Calculated properties

We ran PBEsol on Al diffusion along the (11-24)[1-100] symmetric tilt grain boundary in hcp Ru (remark: the same calculation in r2SCAN missed its lab check) and found that its energy difference between substitutional Al and the most stable state of Al there is 0.00 eV, its energy difference between the substitutional Al–vacancy pair on Ru sites and the most stable state of Al there is 1.36 eV and its relative stability of the Al interstitial/interstitialcy (energy above the lowest-energy Al state there) is 0.52 eV. We ran PBEsol on Al hopping along the Ir/TiN coincidence interface (Ir(111) ∥ TiN(111), N-terminated) (matched at 16:13 surface cells, rotated by 13.9°, TiN strained by 0.8% and 0.8%) (remark: the same calculation in r2SCAN missed its lab check; an idealized interface) and found that its energy difference between substitutional Al and the most stable state of Al there is 0.23 eV, its energy difference between the substitutional Al–vacancy pair on Ir sites and the most stable state of Al there is 1.20 eV and its relative stability of the Al interstitial/interstitialcy (energy above the lowest-energy Al state there) is 0.00 eV.